intermetallic MnPd4(121) slab in I4/m / r²SCAN / surface energy σ 1.50 J/m^2
wurtzite InSb in P63mc, (11-20) surface / r2SCAN+rVV10 / surface energy σ 0.49 J/m^2
intermetallic La2Ir7(10-10) slab in R-3m / r²SCAN / surface energy σ 1.84 J/m^2
europium hydride EuH2 in Pnma, (001) slab / r²SCAN / surface energy σ 0.77 J/m^2